Simulation summary

Formula	Case	Functional	Remark	Result
reaction SiOC(CH3)(CHC(CH3)(O))* → acac* + Si* on Co/Si-terminated CoSi(100)	acac: acetylacetonate	RPBE//rev-vdW-DF2	not checked against measurements	energy change of the surface reaction, each species adsorbed on its own 0.03 eV
aqueous [Cu(CH2N5)2]⁻	linear, singlet, ligand bound by 2 ring N; ligand, in any protonation state: 5-aminotetrazolate	B3LYP-D4/C-PCM with no outer waters	-	r(Cu–N_ring) 1.882 Å
otherwise H-saturated 4H-SiC(0001̄)	reaction C2H2(g) → C2H2* (addition to dangling bonds; one C atom bonds to the bare site) at a bare C atom, with an H-terminated C neighbour, 0.98 nm² supercell	HSE06-D3(BJ)//r2SCAN+rVV10 with a CCSD(T) cluster correction	not checked against measurements	E_ads of the unreacted molecule (negative = bound) -0.25 eV; E(product) − E(separated reactants) -1.24 eV
β-Si₃N₄(0001) surface terminated with 6.0 OH nm⁻² and 6.0 NH nm⁻²	reaction O-H* + HfCp2Me2 → O-Hf(C5H5)Me2* + CpH (HfCp2Me2 = bis(cyclopentadienyl)dimethylhafnium), 1.50 nm² surface unit cell, gas-phase pressure of 10 Pa	transition-state theory on r2SCAN+rVV10	this method missed its lab check on sticking probabilities; the slab has a lower form; with estimated vibrations	log10 of the net turnover frequency in s⁻¹ at 150 °C, neglecting competing reactions -13.7; log10 of the net turnover frequency in s⁻¹ at 250 °C, neglecting competing reactions -11.4; log10 of the net turnover frequency in s⁻¹ at 350 °C, neglecting competing reactions -9.9; log10 of the net turnover frequency in s⁻¹ at 450 °C, neglecting competing reactions -8.7